Q: What does optB88-vdW//r2SCAN+rVV10 give for the reaction [CH3O3S]* + Mo(CO)6 → [CH3O3S]Mo(CO)5* + CO at a full inhibitor layer of methanesulfonic acid (bound by MeSO3H → CH3SO3* + ½ H2; 5.6 per nm²), less one molecule per cell, on clean (100)-oriented TiN surface (in-plane cell area 1.78 nm²) (remark: not checked against measurements)?
A: The transition-state energy (relative to the separated reactants) is 0.43 eV, the activation barrier (from the adsorbed state) is 1.42 eV, the reaction energy (from the separated reactants to the adsorbed products) is -0.39 eV and the reaction energy (from the separated reactants to the separated products) is 0.52 eV.

Q: What does transition-state theory on optB88-vdW//r2SCAN+rVV10 give for H2O adsorbed on a full inhibitor layer of C6H6 (bound by C6H6 → C6H5* + ½ H2; 2.7 per nm²) on bare (110) face of tungsten (1.48 nm² supercell, gas pressure 10 Pa) (remark: r2SCAN+rVV10 missed its lab check on layers' densities and losses; includes a rearrangement of the surface)?
A: The log10 of the equilibrium fractional coverage by the intact molecule, ignoring reactions (250 °C) is -10.4.

Q: What does HSE06-D3(BJ)//r2SCAN+rVV10 give for the reaction [C2H3O2]* + RuCpEt(CO)2 → [C2H3O2]Ru(C5H5)Et(CO)* + CO (RuCpEt(CO)2 = dicarbonyl(cyclopentadienyl)(ethyl)ruthenium) at a full inhibitor layer of acetic acid (bound by AcOH + OH* → C2H3O2* + H2O; 3.4 per nm²), less one molecule per cell, on amorphous SiO2 with 4.1 OH per nm² (1.45 nm² cell) (remark: not checked against measurements; one patch of a glass that a learned potential made; the slab has a lower form)?
A: The reaction energy (from the separated reactants to the adsorbed products) is 1.05 eV and the reaction energy (from the separated reactants to the separated products) is 1.28 eV.

Q: What does transition-state theory on optB88-vdW//r2SCAN+rVV10 give for ZrCl4 adsorbed on a full inhibitor layer of (dimethylamino)trimethylsilane (bound by SiMe3(NMe2) + H* → SiC3H9* + C2H7N; 2.5 per nm²) on amorphous HfO2 with 6.7 OH/nm² (1.19 nm² supercell, gas pressure 10 Pa) (remark: not checked against measurements; one patch of a glass that a learned potential made; with estimated vibrations)?
A: The log10 of the equilibrium fractional coverage by the intact molecule, ignoring reactions (250 °C) is -4.1.

Q: What does transition-state theory on r2SCAN+rVV10 give for the reaction C5H14NSi* → CH2* + C4H12NSi* at a full inhibitor layer of (dimethylamino)trimethylsilane (bound by SiMe3(NMe2) → SiC5H14N* + ½ H2; 2.2 per nm²) on bare (10-10) face of ruthenium (in-plane cell area 0.92 nm²) (remark: this method missed its lab check on layers' densities and losses; faster ways of decomposing weren't searched; r2SCAN+rVV10's magnetism here may be an artefact; the product can fall back, so it assumes a further step that takes 1 s; the products may lie far above their lowest places; with estimated vibrations)?
A: The log10 of the net rate per site in s⁻¹, ignoring competing reactions (150 °C) is 3.0, the log10 of the net rate per site in s⁻¹, ignoring competing reactions (250 °C) is 2.3, the log10 of the net rate per site in s⁻¹, ignoring competing reactions (350 °C) is 1.7 and the log10 of the net rate per site in s⁻¹, ignoring competing reactions (450 °C) is 1.3.

Task: estimate the rev-vdW-DF2//r2SCAN+rVV10 result for the reaction acetone → acetone* (bound by its C and its O, with one of the surface's OH pulled off it and onto the C in the product's settled form) on amorphous Al2O3 with 7.2 OH/nm² (in-plane cell area 1.11 nm²) (remark: not checked against measurements; one patch of a glass that a learned potential made; the slab has a lower form).
Answer: reaction energy (from the separated reactants to the adsorbed products, with the surface annealed) -0.70 eV

Task: estimate the transition-state theory on r2SCAN+rVV10 result for the reaction Mo(C6H6)2 → C12H11Mo* + H* (by C-H scission, and then H2O leaves to the gas, taking the surface's OH with it) on model native oxide of Mo: a-MoO3, 4.1 OH nm⁻² (1.46 nm² supercell, gas pressure 10 Pa) (remark: this method missed its lab check on sticking probabilities; a higher saddle may lie on the way; a lower path may exist; a structure isn't fully relaxed; its electronic state is in doubt; one patch of a glass that a learned potential made; other bonds change too; the path was followed in a higher electronic state).
Answer: Arrhenius activation energy of the reaction from the adsorbed state (250 °C) 0.91 eV, log10 of the prefactor of the reaction from the adsorbed state in s⁻¹ (250 °C) 15.5, log10 of the rate constant of the reaction from the adsorbed state in s⁻¹ (250 °C) 6.6, log10 of the reverse rate constant in s⁻¹ (250 °C) 11.2 and log10 of the reaction probability per collision (250 °C) 0.0

Task: estimate the transition-state theory on optB88-vdW//r2SCAN+rVV10 result for RuO4 adsorbed on bare (110) face of copper (in-plane cell area 1.08 nm²) (remark: not checked against measurements).
Answer: Arrhenius activation energy of molecular desorption (250 °C) 3.45 eV, log10 of the rate constant of molecular desorption in s⁻¹ (150 °C) -23.8, log10 of the rate constant of molecular desorption in s⁻¹ (250 °C) -15.9, log10 of the rate constant of molecular desorption in s⁻¹ (350 °C) -10.6 and log10 of the rate constant of molecular desorption in s⁻¹ (450 °C) -6.8

Q: What does transition-state theory on rev-vdW-DF2//r2SCAN+rVV10 give for the reaction C4H10O3P* + H2O → BuPO3H2 + OH* at a full inhibitor layer of butylphosphonic acid (bound by BuPO3H2 + OH* → PC4H10O3* + H2O; 1.4 per nm²) on amorphous WO3 with 4.1 OH per nm² (a model of tungsten's native oxide) (1.46 nm² cell, gas at 10 Pa) (remark: r2SCAN+rVV10 missed its lab check on layers' densities and losses; an approximate top, which may be no true saddle; an unconfirmed saddle; one patch of a glass that a learned potential made; with estimated vibrations)?
A: The log10 of the net rate per site in s⁻¹, ignoring competing reactions (150 °C) is -14.0, the log10 of the net rate per site in s⁻¹, ignoring competing reactions (250 °C) is -10.7, the log10 of the net rate per site in s⁻¹, ignoring competing reactions (350 °C) is -8.4 and the log10 of the net rate per site in s⁻¹, ignoring competing reactions (450 °C) is -6.8.

Task: estimate the transition-state theory on rev-vdW-DF2//r2SCAN+rVV10 result for the reaction MoCl5 → MoCl4* + Cl* at a full inhibitor layer of FC6H4NH2 (bound by FC6H4NH2 → C6H5NF* + ½ H2; 2.6 per nm²) on bare Mo(110) (1.54 nm² cell, gas at 10 Pa) (remark: not checked against measurements; from a constrained structure, not a true saddle; other bonds change too; the adsorbed precursor is ionized, so this holds only at about one per cell; the inhibitors move aside, over an unknown barrier; with estimated vibrations).
Answer: log10 of the net rate per site in s⁻¹, ignoring competing reactions (250 °C) 4.1, log10 of the net rate per site in s⁻¹, ignoring competing reactions (400 °C) 3.3 and log10 of the net rate per site in s⁻¹, ignoring competing reactions (550 °C) 0.2

Q: What does transition-state theory on rev-vdW-DF2//r2SCAN+rVV10 give for MoCl5 adsorbed on a full inhibitor layer of butanethiol (bound by BuSH + OH* → C4H9S* + H2O; 3.8 per nm²), less one molecule per cell, on disordered RuO2 layer on Ru(0001), with 3.8 OH per nm² (a model of ruthenium's native oxide) (1.57 nm² cell) (remark: not checked against measurements; it binds more strongly between the inhibitors; its electronic state is in doubt; one patch of a glass that a learned potential made; rates may be too high at low temperature; the adsorbed precursor is ionized, so this holds only at about one per cell; the reference layer relaxed to a lower form; with estimated vibrations)?
A: The Arrhenius activation energy of molecular desorption (400 °C) is 0.85 eV, the log10 of the rate constant of molecular desorption in s⁻¹ (250 °C) is 8.6, the log10 of the rate constant of molecular desorption in s⁻¹ (400 °C) is 10.5 and the log10 of the rate constant of molecular desorption in s⁻¹ (550 °C) is 11.6.